Simulation summary

Compound  Case  Functional  Remark  Result
gas-phase reaction Al(CH3CH(CH3)O)(CH3)2 + Si(OH)(CH3)(OSiH3)2 → Al(OSi(CH3)(OSiH3)2)(CH3CH(CH3)O)(CH3) + CH4  second reactant: a molecular model of a silanol beside a methyl; surface modeled: a low-k organosilicate  transition-state theory with Eckart tunneling on ωB97M-V//ωB97X-D3(BJ)  not checked against measurements; overstated, as the saddle lies below the reactants  common logarithm of the high-pressure limiting rate coefficient in cm³ molecule⁻¹ s⁻¹ at 100 °C -13.6; common logarithm of the high-pressure limiting rate coefficient in cm³ molecule⁻¹ s⁻¹ at 200 °C -14.6; common logarithm of the high-pressure limiting rate coefficient in cm³ molecule⁻¹ s⁻¹ at 300 °C -15.3; common logarithm of the high-pressure limiting rate coefficient in cm³ molecule⁻¹ s⁻¹ at 400 °C -15.7
reaction of TaF₅ with HI to form TaF₄I and HF in the gas phase  -  transition-state theory with Eckart tunneling on ωB97M-V//ωB97X-D3(BJ)  this method missed its lab check on rates  common logarithm of the high-pressure limiting rate coefficient in cm³ molecule⁻¹ s⁻¹ at 100 °C -18.8; common logarithm of the high-pressure limiting rate coefficient in cm³ molecule⁻¹ s⁻¹ at 200 °C -17.6; common logarithm of the high-pressure limiting rate coefficient in cm³ molecule⁻¹ s⁻¹ at 300 °C -16.7; common logarithm of the high-pressure limiting rate coefficient in cm³ molecule⁻¹ s⁻¹ at 400 °C -16.1
reaction MoO₂Cl₂(g) + SiH₂Cl₂(g) → MoO₂(SiHCl₂)Cl(g) + HCl(g)  -  transition-state theory with Eckart tunneling on PW6B95-D3(BJ)//ωB97X-D3(BJ)  not checked against measurements  common logarithm of the high-pressure limiting rate coefficient in cm³ molecule⁻¹ s⁻¹ at 100 °C -37.4; common logarithm of the high-pressure limiting rate coefficient in cm³ molecule⁻¹ s⁻¹ at 200 °C -32.6; common logarithm of the high-pressure limiting rate coefficient in cm³ molecule⁻¹ s⁻¹ at 300 °C -29.4; common logarithm of the high-pressure limiting rate coefficient in cm³ molecule⁻¹ s⁻¹ at 400 °C -27.1
reaction of BBr₃ with N₂H₄ to form BBr₂NHNH₂ and HBr in the gas phase  -  transition-state theory with Eckart tunneling on PBE0-D3(BJ)//ωB97X-D3(BJ)  the same calculation in ωB97M-V missed its lab check on rates; overstated, as the saddle lies below the reactants  common logarithm of the high-pressure limiting rate coefficient in cm³ molecule⁻¹ s⁻¹ at 100 °C -10.7; common logarithm of the high-pressure limiting rate coefficient in cm³ molecule⁻¹ s⁻¹ at 200 °C -11.4; common logarithm of the high-pressure limiting rate coefficient in cm³ molecule⁻¹ s⁻¹ at 300 °C -11.9; common logarithm of the high-pressure limiting rate coefficient in cm³ molecule⁻¹ s⁻¹ at 400 °C -12.2
formation of TaF₄ and HF from TaF₅ and a free H atom via gas-phase abstraction  -  transition-state theory with Eckart tunneling on CCSD(T)//ωB97X-D3(BJ)  not checked against measurements; strong spin-orbit coupling is left out; its basis overbinds saddles with such heavy atoms, so the barrier is probably too low  common logarithm of the high-pressure limiting rate coefficient in cm³ molecule⁻¹ s⁻¹ at 100 °C -21.8; common logarithm of the high-pressure limiting rate coefficient in cm³ molecule⁻¹ s⁻¹ at 200 °C -19.4; common logarithm of the high-pressure limiting rate coefficient in cm³ molecule⁻¹ s⁻¹ at 300 °C -17.8; common logarithm of the high-pressure limiting rate coefficient in cm³ molecule⁻¹ s⁻¹ at 400 °C -16.7
Ir(CH₂CHCH₂)(CO)₃ + Al(CH₃)₃ → Ir(CH₃)(CO)₃ + Al(CH₂CHCH₂)(CH₃)₂ (gas-phase ligand exchange)  -  transition-state theory with Eckart tunneling on ωB97M-V//ωB97X-D3(BJ)  not checked against measurements; part of the path wasn't followed, so the barrier may be higher; a lower saddle may exist  common logarithm of the high-pressure limiting rate coefficient in cm³ molecule⁻¹ s⁻¹ at 100 °C -25.5; common logarithm of the high-pressure limiting rate coefficient in cm³ molecule⁻¹ s⁻¹ at 200 °C -23.4; common logarithm of the high-pressure limiting rate coefficient in cm³ molecule⁻¹ s⁻¹ at 300 °C -22.0; common logarithm of the high-pressure limiting rate coefficient in cm³ molecule⁻¹ s⁻¹ at 400 °C -21.0
gas-phase ligand exchange Si(CH3)3(N(CH3)2) + AlCl3 → SiCl(CH3)3 + Al(N(CH3)2)Cl2  -  transition-state theory with Eckart tunneling on r2SCAN-D4//ωB97X-D3(BJ)  not checked against measurements; overstated, as the saddle lies below the reactants; the pair may be trapped as a complex  common logarithm of the high-pressure limiting rate coefficient in cm³ molecule⁻¹ s⁻¹ at 100 °C -15.3; common logarithm of the high-pressure limiting rate coefficient in cm³ molecule⁻¹ s⁻¹ at 200 °C -15.5; common logarithm of the high-pressure limiting rate coefficient in cm³ molecule⁻¹ s⁻¹ at 300 °C -15.7; common logarithm of the high-pressure limiting rate coefficient in cm³ molecule⁻¹ s⁻¹ at 400 °C -15.7
gas-phase oxidative addition Ru(C2H5)Cp(CO) + CH4 → RuH(C2H5)(CH3)Cp(CO)  -  transition-state theory with Eckart tunneling on PW6B95-D3(BJ)//ωB97X-D3(BJ)  the same calculation in ωB97M-V missed its lab check on rates; a lower saddle may exist; may be far slower at low pressure  common logarithm of the high-pressure limiting rate coefficient in cm³ molecule⁻¹ s⁻¹ at 100 °C -25.0; common logarithm of the high-pressure limiting rate coefficient in cm³ molecule⁻¹ s⁻¹ at 200 °C -22.5; common logarithm of the high-pressure limiting rate coefficient in cm³ molecule⁻¹ s⁻¹ at 300 °C -20.8; common logarithm of the high-pressure limiting rate coefficient in cm³ molecule⁻¹ s⁻¹ at 400 °C -19.6
reaction of IrF₆ with CH₃OH to form Ir(CH₃O)F₅ and HF in the gas phase  -  transition-state theory with Eckart tunneling on ωB97M-V//ωB97X-D3(BJ)  this method missed its lab check on rates; strong spin-orbit coupling is left out  common logarithm of the high-pressure limiting rate coefficient in cm³ molecule⁻¹ s⁻¹ at 100 °C -22.6; common logarithm of the high-pressure limiting rate coefficient in cm³ molecule⁻¹ s⁻¹ at 200 °C -20.4; common logarithm of the high-pressure limiting rate coefficient in cm³ molecule⁻¹ s⁻¹ at 300 °C -18.8; common logarithm of the high-pressure limiting rate coefficient in cm³ molecule⁻¹ s⁻¹ at 400 °C -17.7
reaction BCl₃(g) + SiH₂Cl₂(g) → BCl₂SiHCl₂(g) + HCl(g)  -  transition-state theory with Eckart tunneling on r2SCAN-D4//ωB97X-D3(BJ)  not checked against measurements  common logarithm of the high-pressure limiting rate coefficient in cm³ molecule⁻¹ s⁻¹ at 100 °C -37.1; common logarithm of the high-pressure limiting rate coefficient in cm³ molecule⁻¹ s⁻¹ at 200 °C -32.3; common logarithm of the high-pressure limiting rate coefficient in cm³ molecule⁻¹ s⁻¹ at 300 °C -29.1; common logarithm of the high-pressure limiting rate coefficient in cm³ molecule⁻¹ s⁻¹ at 400 °C -26.9
gas-phase reaction of TiCl₄ with (CH₃)₂NNH₂ to form Ti(CH₃N(CH₃)NH)Cl₃ by proton transfer and HCl elimination  -  transition-state theory with Eckart tunneling on PW6B95-D3(BJ)//ωB97X-D3(BJ)  the same calculation in ωB97M-V missed its lab check on rates  common logarithm of the high-pressure limiting rate coefficient in cm³ molecule⁻¹ s⁻¹ at 100 °C -16.6; common logarithm of the high-pressure limiting rate coefficient in cm³ molecule⁻¹ s⁻¹ at 200 °C -16.3; common logarithm of the high-pressure limiting rate coefficient in cm³ molecule⁻¹ s⁻¹ at 300 °C -16.0; common logarithm of the high-pressure limiting rate coefficient in cm³ molecule⁻¹ s⁻¹ at 400 °C -15.8
gas-phase reaction MoCl5 + Si(NH2)4 → Mo(NHSi(NH2)3)Cl4 + HCl  second reactant: a molecular model of an amino group; surface modeled: silicon nitride  transition-state theory with Eckart tunneling on ωB97M-V//ωB97X-D3(BJ) (ωB97X-V for some structures)  not checked against measurements; another of the model's groups binds in the highest saddle, which may lie too low; overstated, as the saddle lies below the reactants  common logarithm of the high-pressure limiting rate coefficient in cm³ molecule⁻¹ s⁻¹ at 100 °C -14.2; common logarithm of the high-pressure limiting rate coefficient in cm³ molecule⁻¹ s⁻¹ at 200 °C -14.6; common logarithm of the high-pressure limiting rate coefficient in cm³ molecule⁻¹ s⁻¹ at 300 °C -14.9; common logarithm of the high-pressure limiting rate coefficient in cm³ molecule⁻¹ s⁻¹ at 400 °C -15.1
gas-phase oxidative addition MoCp(CO)(NO) + SiH2Cl2 → Mo(SiH2Cl)CpCl(CO)(NO)  -  transition-state theory with Eckart tunneling on PW6B95-D3(BJ)//ωB97X-D3(BJ) (ωB97X-V for some structures)  the same calculation in ωB97M-V missed its lab check on rates; overstated, as the saddle lies below the reactants; may be far slower at low pressure  common logarithm of the high-pressure limiting rate coefficient in cm³ molecule⁻¹ s⁻¹ at 100 °C -9.6; common logarithm of the high-pressure limiting rate coefficient in cm³ molecule⁻¹ s⁻¹ at 200 °C -9.6; common logarithm of the high-pressure limiting rate coefficient in cm³ molecule⁻¹ s⁻¹ at 300 °C -10.2; common logarithm of the high-pressure limiting rate coefficient in cm³ molecule⁻¹ s⁻¹ at 400 °C -11.0
the gas-phase silylation TaI5 + SiH2Cl2 → Ta(SiHCl2)I4 + HI  -  transition-state theory with Eckart tunneling on PBE0-D3(BJ)//ωB97X-D3(BJ)  not checked against measurements  common logarithm of the high-pressure limiting rate coefficient in cm³ molecule⁻¹ s⁻¹ at 100 °C -28.0; common logarithm of the high-pressure limiting rate coefficient in cm³ molecule⁻¹ s⁻¹ at 200 °C -25.4; common logarithm of the high-pressure limiting rate coefficient in cm³ molecule⁻¹ s⁻¹ at 300 °C -23.6; common logarithm of the high-pressure limiting rate coefficient in cm³ molecule⁻¹ s⁻¹ at 400 °C -22.4
MoO₂F₂ + AlH₃ → MoH(O)₂F + AlH₂F (gas-phase ligand exchange)  -  transition-state theory with Eckart tunneling on CCSD(T)//ωB97X-D3(BJ)  not checked against measurements; in ωB97M-V at 300 °C it's limited by collisions, so only an upper bound; overstated, as the saddle lies below the reactants; the pair may be trapped as a complex; a second search found a slower path, over a saddle; its basis overbinds saddles with such heavy atoms, so the barrier is probably too low  common logarithm of the high-pressure limiting rate coefficient in cm³ molecule⁻¹ s⁻¹ at 100 °C -9.4; common logarithm of the high-pressure limiting rate coefficient in cm³ molecule⁻¹ s⁻¹ at 200 °C -9.3; common logarithm of the high-pressure limiting rate coefficient in cm³ molecule⁻¹ s⁻¹ at 300 °C -9.3; common logarithm of the high-pressure limiting rate coefficient in cm³ molecule⁻¹ s⁻¹ at 400 °C -9.2
gas-phase reaction MoH2Cp2 + Si(NH2)4 → MoH2(NHSi(NH2)3)Cp + CpH  second reactant: a molecular model of an amino group; surface modeled: silicon nitride  transition-state theory with Eckart tunneling on PW6B95-D3(BJ)//ωB97X-D3(BJ)  not checked against measurements; another of the model's groups binds in the highest saddle, which may lie too low  common logarithm of the high-pressure limiting rate coefficient in cm³ molecule⁻¹ s⁻¹ at 100 °C -38.8; common logarithm of the high-pressure limiting rate coefficient in cm³ molecule⁻¹ s⁻¹ at 200 °C -33.9; common logarithm of the high-pressure limiting rate coefficient in cm³ molecule⁻¹ s⁻¹ at 300 °C -30.7; common logarithm of the high-pressure limiting rate coefficient in cm³ molecule⁻¹ s⁻¹ at 400 °C -28.4
reaction of TiI₄ with H₂O₂ to form Ti(OOH)I₃ and HI in the gas phase  -  transition-state theory with Eckart tunneling on ωB97M-V//ωB97X-D3(BJ)  this method missed its lab check on rates  common logarithm of the high-pressure limiting rate coefficient in cm³ molecule⁻¹ s⁻¹ at 100 °C -15.7; common logarithm of the high-pressure limiting rate coefficient in cm³ molecule⁻¹ s⁻¹ at 200 °C -15.4; common logarithm of the high-pressure limiting rate coefficient in cm³ molecule⁻¹ s⁻¹ at 300 °C -15.1; common logarithm of the high-pressure limiting rate coefficient in cm³ molecule⁻¹ s⁻¹ at 400 °C -14.9
the gas-phase abstraction Mo(PhEt)2 + OH → Mo(cyclo[C(CHCH3)CHCHCHCHCH])(PhEt) + H2O  PhEt: ethylbenzene  transition-state theory with Eckart tunneling on PBE0-D3(BJ)//ωB97X-D3(BJ)  not checked against measurements; in ωB97M-V at 300 °C it's limited by collisions, so only an upper bound; overstated, as the saddle lies below the reactants  common logarithm of the high-pressure limiting rate coefficient in cm³ molecule⁻¹ s⁻¹ at 100 °C -9.3; common logarithm of the high-pressure limiting rate coefficient in cm³ molecule⁻¹ s⁻¹ at 200 °C -9.2; common logarithm of the high-pressure limiting rate coefficient in cm³ molecule⁻¹ s⁻¹ at 300 °C -9.2; common logarithm of the high-pressure limiting rate coefficient in cm³ molecule⁻¹ s⁻¹ at 400 °C -9.1
formation of MoBr₃ and HBr from MoBr₄ and a free H atom via gas-phase abstraction  -  transition-state theory with Eckart tunneling on CCSD(T)//ωB97X-D3(BJ)  not checked against measurements; its basis overbinds saddles with such heavy atoms, so the barrier is probably too low  common logarithm of the high-pressure limiting rate coefficient in cm³ molecule⁻¹ s⁻¹ at 100 °C -12.0; common logarithm of the high-pressure limiting rate coefficient in cm³ molecule⁻¹ s⁻¹ at 200 °C -11.6; common logarithm of the high-pressure limiting rate coefficient in cm³ molecule⁻¹ s⁻¹ at 300 °C -11.2; common logarithm of the high-pressure limiting rate coefficient in cm³ molecule⁻¹ s⁻¹ at 400 °C -11.0
the gas-phase reaction Hf(MeCp)2(CH3)2 + Si(NH2)4 → Hf(NHSi(NH2)3)(MeCp)2(CH3) + CH4  second reactant: a molecular model of an amino group; surface modeled: silicon nitride  transition-state theory with Eckart tunneling on PW6B95-D3(BJ)//ωB97X-D3(BJ)  not checked against measurements  common logarithm of the high-pressure limiting rate coefficient in cm³ molecule⁻¹ s⁻¹ at 100 °C -24.1; common logarithm of the high-pressure limiting rate coefficient in cm³ molecule⁻¹ s⁻¹ at 200 °C -22.7; common logarithm of the high-pressure limiting rate coefficient in cm³ molecule⁻¹ s⁻¹ at 300 °C -21.7; common logarithm of the high-pressure limiting rate coefficient in cm³ molecule⁻¹ s⁻¹ at 400 °C -21.0
the gas-phase protolysis SiHCl3 + CH3OH → SiCl3OCH3 + H2  -  transition-state theory with Eckart tunneling on ωB97M-V//ωB97X-D3(BJ)  this method missed its lab check on rates  common logarithm of the high-pressure limiting rate coefficient in cm³ molecule⁻¹ s⁻¹ at 100 °C -30.1; common logarithm of the high-pressure limiting rate coefficient in cm³ molecule⁻¹ s⁻¹ at 200 °C -26.9; common logarithm of the high-pressure limiting rate coefficient in cm³ molecule⁻¹ s⁻¹ at 300 °C -24.7; common logarithm of the high-pressure limiting rate coefficient in cm³ molecule⁻¹ s⁻¹ at 400 °C -23.1
gas-phase reaction Ru(EtCp)(dmpd) + Si(OH)(NH2)3 → Ru(OSi(NH2)3)(dmpd) + EtCpH  second reactant: a molecular model of a silanol on nitride; surface modeled: silicon nitride; EtCpH: 1-ethylcyclopentadiene, dmpd: 2,4-dimethylpentadienyl  transition-state theory with Eckart tunneling on r2SCAN-D4//ωB97X-D3(BJ)  not checked against measurements; another of the model's groups binds in the highest saddle, which may lie too low; part of the path wasn't followed, so the barrier may be higher  common logarithm of the high-pressure limiting rate coefficient in cm³ molecule⁻¹ s⁻¹ at 100 °C -31.7; common logarithm of the high-pressure limiting rate coefficient in cm³ molecule⁻¹ s⁻¹ at 200 °C -28.7; common logarithm of the high-pressure limiting rate coefficient in cm³ molecule⁻¹ s⁻¹ at 300 °C -26.6; common logarithm of the high-pressure limiting rate coefficient in cm³ molecule⁻¹ s⁻¹ at 400 °C -25.2
the gas-phase reaction Si(CH3)3(N(CH3)2) + Si(O)(OSiH3)3 → Si(CH2)(CH3)2(N(CH3)2) + Si(OH)(OSiH3)3  second reactant: a molecular model of a non-bridging oxygen, which is an Si-O radical; surface modeled: silica  transition-state theory with Eckart tunneling on ωB97M-V//ωB97X-D3(BJ)  not checked against measurements; overstated, as the saddle lies below the reactants  common logarithm of the high-pressure limiting rate coefficient in cm³ molecule⁻¹ s⁻¹ at 100 °C -14.9; common logarithm of the high-pressure limiting rate coefficient in cm³ molecule⁻¹ s⁻¹ at 200 °C -15.6; common logarithm of the high-pressure limiting rate coefficient in cm³ molecule⁻¹ s⁻¹ at 300 °C -15.9; common logarithm of the high-pressure limiting rate coefficient in cm³ molecule⁻¹ s⁻¹ at 400 °C -16.2
the gas-phase reaction Si(CH3)3(OCH3) + Si(NH2)4 → Si(CH3)3(NH2) + Si(NH2)3(OCH3)  second reactant: a molecular model of an amino group; surface modeled: silicon nitride  transition-state theory with Eckart tunneling on PW6B95-D3(BJ)//ωB97X-D3(BJ)  not checked against measurements; part of the path wasn't followed, so the barrier may be higher  common logarithm of the high-pressure limiting rate coefficient in cm³ molecule⁻¹ s⁻¹ at 100 °C -28.1; common logarithm of the high-pressure limiting rate coefficient in cm³ molecule⁻¹ s⁻¹ at 200 °C -25.7; common logarithm of the high-pressure limiting rate coefficient in cm³ molecule⁻¹ s⁻¹ at 300 °C -24.1; common logarithm of the high-pressure limiting rate coefficient in cm³ molecule⁻¹ s⁻¹ at 400 °C -22.9
homogeneous gas reaction MoO₂Cl₂ + BH₃ → MoH(O)(BH₂O)Cl₂ (addition route)  -  transition-state theory with Eckart tunneling on r2SCAN-D4//ωB97X-D3(BJ)  not checked against measurements; in ωB97M-V at 300 °C it's limited by collisions, so only an upper bound; overstated, as the saddle lies below the reactants; may be far slower at low pressure  common logarithm of the high-pressure limiting rate coefficient in cm³ molecule⁻¹ s⁻¹ at 100 °C -9.2; common logarithm of the high-pressure limiting rate coefficient in cm³ molecule⁻¹ s⁻¹ at 200 °C -9.2; common logarithm of the high-pressure limiting rate coefficient in cm³ molecule⁻¹ s⁻¹ at 300 °C -9.2; common logarithm of the high-pressure limiting rate coefficient in cm³ molecule⁻¹ s⁻¹ at 400 °C -9.4
gas-phase reaction HCl + Si(OSiH3)3 → H + SiCl(OSiH3)3  second reactant: a molecular model of an E′ centre, which is a threefold Si with an unpaired electron; surface modeled: silica  transition-state theory with Eckart tunneling on PBE0-D3(BJ)//ωB97X-D3(BJ)  not checked against measurements  common logarithm of the high-pressure limiting rate coefficient in cm³ molecule⁻¹ s⁻¹ at 100 °C -17.0; common logarithm of the high-pressure limiting rate coefficient in cm³ molecule⁻¹ s⁻¹ at 200 °C -16.2; common logarithm of the high-pressure limiting rate coefficient in cm³ molecule⁻¹ s⁻¹ at 300 °C -15.6; common logarithm of the high-pressure limiting rate coefficient in cm³ molecule⁻¹ s⁻¹ at 400 °C -15.2
the gas-phase oxidative addition Co(CH2CHCH2)(CO)2 + SiH4 → CoH(CH2CHCH2)(SiH3)(CO)2  -  transition-state theory with Eckart tunneling on ωB97M-V//ωB97X-D3(BJ)  this method missed its lab check on rates; part of the path wasn't followed, so the barrier may be higher; overstated, as the saddle lies below the reactants; may be far slower at low pressure  common logarithm of the high-pressure limiting rate coefficient in cm³ molecule⁻¹ s⁻¹ at 100 °C -13.0; common logarithm of the high-pressure limiting rate coefficient in cm³ molecule⁻¹ s⁻¹ at 200 °C -13.2; common logarithm of the high-pressure limiting rate coefficient in cm³ molecule⁻¹ s⁻¹ at 300 °C -13.2; common logarithm of the high-pressure limiting rate coefficient in cm³ molecule⁻¹ s⁻¹ at 400 °C -13.2
SnCl₄ + SiH₃ → SnCl₃ + SiH₃Cl (abstraction, gas phase)  -  transition-state theory with Eckart tunneling on PBE0-D3(BJ)//ωB97X-D3(BJ)  overstated, as the saddle lies below the reactants  common logarithm of the high-pressure limiting rate coefficient in cm³ molecule⁻¹ s⁻¹ at 100 °C -12.6; common logarithm of the high-pressure limiting rate coefficient in cm³ molecule⁻¹ s⁻¹ at 200 °C -12.7; common logarithm of the high-pressure limiting rate coefficient in cm³ molecule⁻¹ s⁻¹ at 300 °C -12.7; common logarithm of the high-pressure limiting rate coefficient in cm³ molecule⁻¹ s⁻¹ at 400 °C -12.7
gas-phase reaction Ru(dmbd)(CO)2 + Si(OH)(NH2)3 → RuH(OSi(NH2)3)(dmbd)(CO)2  second reactant: a molecular model of a silanol on nitride; surface modeled: silicon nitride; dmbd: 2,3-dimethylbutadiene  transition-state theory with Eckart tunneling on PW6B95-D3(BJ)//ωB97X-D3(BJ)  not checked against measurements; part of the path wasn't followed, so the barrier may be higher  common logarithm of the high-pressure limiting rate coefficient in cm³ molecule⁻¹ s⁻¹ at 100 °C -28.6; common logarithm of the high-pressure limiting rate coefficient in cm³ molecule⁻¹ s⁻¹ at 200 °C -26.2; common logarithm of the high-pressure limiting rate coefficient in cm³ molecule⁻¹ s⁻¹ at 300 °C -24.5; common logarithm of the high-pressure limiting rate coefficient in cm³ molecule⁻¹ s⁻¹ at 400 °C -23.4
gas-phase NH₃ activation by W(CO)₅ through oxidative addition to yield WH(NH₂)(CO)₅  -  transition-state theory with Eckart tunneling on ωB97M-V//ωB97X-D3(BJ)  this method missed its lab check on rates; may be far slower at low pressure; the pair may be trapped as a complex  common logarithm of the high-pressure limiting rate coefficient in cm³ molecule⁻¹ s⁻¹ at 100 °C -23.9; common logarithm of the high-pressure limiting rate coefficient in cm³ molecule⁻¹ s⁻¹ at 200 °C -21.6; common logarithm of the high-pressure limiting rate coefficient in cm³ molecule⁻¹ s⁻¹ at 300 °C -20.0; common logarithm of the high-pressure limiting rate coefficient in cm³ molecule⁻¹ s⁻¹ at 400 °C -18.9
gas-phase reaction MoCl5 + cyclo[NHSiH2NHSiH2] → Mo(NHSiH2NHSiH2Cl)Cl4  second reactant: a molecular model of a silazane ring of two Si; surface modeled: silicon nitride  transition-state theory with Eckart tunneling on r2SCAN-D4//ωB97X-D3(BJ)  not checked against measurements; a structure keeps a stray imaginary mode; overstated, as the saddle lies below the reactants  common logarithm of the high-pressure limiting rate coefficient in cm³ molecule⁻¹ s⁻¹ at 100 °C -10.1; common logarithm of the high-pressure limiting rate coefficient in cm³ molecule⁻¹ s⁻¹ at 200 °C -11.2; common logarithm of the high-pressure limiting rate coefficient in cm³ molecule⁻¹ s⁻¹ at 300 °C -12.0; common logarithm of the high-pressure limiting rate coefficient in cm³ molecule⁻¹ s⁻¹ at 400 °C -12.6
gas-phase oxidative addition MoCp2 + SiH2Cl2 → Mo(SiH2Cl)Cp2Cl  -  transition-state theory with Eckart tunneling on PW6B95-D3(BJ)//ωB97X-D3(BJ)  the same calculation in ωB97M-V missed its lab check on rates; needs a change of spin, so may be far slower; overstated, as the saddle lies below the reactants; may be far slower at low pressure  log10 of the high-pressure rate constant k∞ (cm³ molecule⁻¹ s⁻¹) on the triplet potential energy surface at T = 100 °C -13.4; log10 of the high-pressure rate constant k∞ (cm³ molecule⁻¹ s⁻¹) on the triplet potential energy surface at T = 200 °C -13.8; log10 of the high-pressure rate constant k∞ (cm³ molecule⁻¹ s⁻¹) on the triplet potential energy surface at T = 300 °C -13.9; log10 of the high-pressure rate constant k∞ (cm³ molecule⁻¹ s⁻¹) on the triplet potential energy surface at T = 400 °C -14.0